Computed values

Formula; Space group; Method; Incompressibility [GPa]
Al4Au8Ca; I4/mmm; DFT-r2SCAN; 112
La8NiRh5; I-4; DFT-r2SCAN; 59
C14H8N2S2; P21/c; r²SCAN+rVV10; 14
Sr2CaMoO6; Fm-3m; DFT-r2SCAN; 127
RhCoZrSc; F-43m; DFT-r2SCAN; 141
La6P3TeSe2; C2/m; r²SCAN+rVV10; 74
Co2TiZr; Fm-3m; DFT-r2SCAN; 142
Rh2LaSbP; P4/nmm; DFT-r2SCAN; 137
Zr2Te4O11Cl2; P-1; r²SCAN+rVV10; 40
Ba14Li5Na11N6; F-43m; DFT-r2SCAN; 10
KH5P2O8; P21/c; DFT-r2SCAN; 18
Fe2ScO2(BO3); Pbam; r²SCAN+U; 162